Task: estimate the HSE06 hybrid DFT result for V9O17 (space group P-1) (-0.75% biaxial strain in the (001) plane).
Answer: net magnetic moment μ 0.42 μ_B/atom